According to r2SCAN+rVV10, Na2SrCaHg2Bi2 [I-42d] has a net magnetic moment of 0.00 μB/atom.
According to r2SCAN, hexagonal ScNb<sub>2</sub>B<sub>6</sub> [P6/mmm] has a net magnetic moment of 0.00 μB/atom.
At the r2SCAN level, orthorhombic Zn(OH)<sub>2</sub> [P2<sub>1</sub>2<sub>1</sub>2<sub>1</sub>] shows a net magnetic moment of 0.00 μB/atom.
At the r2SCAN+U level, orthorhombic LiFe<sub>2</sub>GaRh<sub>2</sub>O<sub>8</sub> [P2<sub>1</sub>2<sub>1</sub>2<sub>1</sub>] shows a net magnetic moment of 0.00 μB/atom.
According to r2SCANh, Zn2MnF6 [C2/m] (remark: the magnetic order is undecided) has a net magnetic moment of 0.00 μB/atom.
According to r2SCAN, CsSnBi [P63mc] has a net magnetic moment of 0.00 μB/atom.
According to r2SCAN+rVV10, monoclinic ScSbS<sub>3</sub> [P2<sub>1</sub>/m] has a net magnetic moment of 0.00 μB/atom.
At the HSE06 level, orthorhombic CdAsP [I2<sub>1</sub>2<sub>1</sub>2<sub>1</sub>] shows a net magnetic moment of 0.00 μB/atom.
At the HSE06+D3 level, tetragonal PbGeAs<sub>2</sub> [I-42d] shows a net magnetic moment of 0.00 μB/atom.
At the r2SCAN+rVV10 level, triclinic CNOF<sub>5</sub> [P1] shows a net magnetic moment of 0.00 μB/atom.
According to r2SCAN+rVV10, cubic Cs<sub>2</sub>TiCl<sub>6</sub> [Fm-3m] has a net magnetic moment of 0.00 μB/atom.
At the r2SCAN level, GeO [P212121] shows a net magnetic moment of 0.00 μB/atom.
At the r2SCAN level, orthorhombic Fe<sub>5</sub>CoB<sub>2</sub> [Pmn2<sub>1</sub>] shows a net magnetic moment of 1.67 μB/atom.
At the HSE06 level, monoclinic CsLa(SeO<sub>3</sub>)I<sub>2</sub> [P2<sub>1</sub>/m] shows a net magnetic moment of 0.00 μB/atom.
At the r2SCAN level, tetragonal KCo<sub>2</sub>Ge<sub>2</sub> [I4/mmm] shows a net magnetic moment of 0.00 μB/atom.
According to r2SCAN, tetragonal Ba<sub>3</sub>FeMo<sub>2</sub>O<sub>9</sub> [P4mm] has a net magnetic moment of 0.00 μB/atom.